crystal & space group & case & theory & remark & distance H···O (to the nearest acceptor that the O-H faces) [Å] & distance O···O (to the nearest acceptor that the O-H faces) [Å] & angle O-H···O (to the nearest acceptor that the O-H faces) [degrees] \\
\hline
α-aluminum(III) oxide & - & hydrogen–hydrogen complex (H$_{\mathrm{i}}$–H$_{\mathrm{i}}$), charge +2, C1 symmetry, atom: the other of the defect's two H, with 1 O as neighbours & r²SCAN & - & 1.7 & 2.68 & 174 \\
baddeleyite (zirconium(IV) oxide) & - & hydrogen–yttrium complex (H$_{\mathrm{i}}$–Y$_{\mathrm{Zr}}$), charge 0, C1 symmetry, atom: the defect's H, with 1 O, 1 Zr and 1 Y as neighbours & r²SCAN & - & 1.94 & 2.6 & 122 \\
β-gallium sesquioxide & C2/m & oxygen–hydrogen complex (O$_{\mathrm{i}}$–H$_{\mathrm{i}}$), charge -1, C1 but nearly Cs symmetry, atom: the defect's H, with 1 O as neighbours & r²SCAN & - & 1.34 & 2.33 & 176 \\
monoclinic HfZrO$_4$ (hafnium zirconate) & Pc & oxygen–hydrogen complex (O$_{\mathrm{i}}$–H$_{\mathrm{i}}$), polar orthorhombic phase, Hf and Zr in alternate (001) planes, charge -1, at a 3-fold site of O, C1 symmetry, atom: the defect's H, with 1 O and 2 Zr as neighbours & r²SCAN & further local modes may be missing & 1.61 & 2.39 & 134 \\